- Hf1 Se6 Ti1 Zr1 (space group P312), (0001) in-plane biaxial strain of +0.5%: HSE06+D3 lattice strain perpendicular to the (0001) planes -0.230 %
- Au2 Hg2 Y2 Zn1 (space group P-1), P-1-type order, 75% pairs of dissimilar atoms: HSE (remark: doubtful: a label or description may not fit the structure that was computed) DOS near EF (about ±0.4 eV) 0.399 states/eV per atom
- Al2 Ga1 Ge1 La2 (space group P-6m2): TM ΔEf -0.71 eV/atom
- TeO2Cl2 (space group Fdd2): rev-vdW-DF2 mean atomic volume 24.3 Å3/atom
- Al1 Ga7 Se5 Te3 (space group P3m1), (0001) in-plane biaxial strain of +1.5%: MACE-MPA-0+D3(BJ) (machine-learned potential) mean atomic volume 26.9 Å3/atom
- Br4 Cd1 Na2 (space group Cmmm): SevenNet-l3i5 (machine-learned potential) mean atomic volume 30.9 Å3/atom
- Bi2 Ge1 N2 O2 (space group P-3m1): MACE-MPA-0 (machine-learned potential) mean atomic volume 17.5 Å3/atom
- Hf1 Se4 Ti1 (space group C2/m): r²SCAN+D3(BJ) mean distance d_avg of the 3 nearest atoms from the Se site 2.608 angstrom
- In1 S3 Si1 (space group P-31m): MACE-MPA-0+D3(BJ) (machine-learned potential) min. optical phonon freq. at Γ (imag. as negative) 47.51 cm⁻¹
- Mo1 P2 (space group C2/m), uniaxial [001] strain of -2.4%: PET-OMat-S (machine-learned potential) total energy per atom referenced to zero strain 6.313 meV per atom, σ (uniaxial, tension positive) -5.426 GPa
- Co4 Nb1 Ti1 (space group Pmma): PBEsol+DMFT largest lasting magnetic moment of any d shell in the paramagnetic regime 0.324 μ_B, instantaneous d-shell moment (maximum over sites) 1.768 μ_B, mass enhancement factor 1.463
- Ge1 La1 N2 O2 Sc1 (space group P3m1): MS-PBEl ΔEf -1.60 eV/atom